DFT results

Compound, Symmetry, Theory, Bulk elastic modulus [GPa]
Zr4MoN4, I4/m, r2SCAN, 239
NaCaTiTaO₆, "Pc, No. 7", r2SCAN+rVV10, 169
In₂F₃, "C2/m, No. 12", r2SCAN+rVV10, 40
double perovskite Sr₂AlSbO₆, -, r2SCAN, 177
Y4HgTe3, R-3m, r2SCAN+rVV10, 65
LaNiAg, Cmcm, PBEsol, 76
RbAlP, "C2/m, No. 12", r2SCAN, 32
LiYMo₂O₈, "P1̄, No. 2", r2SCAN, 52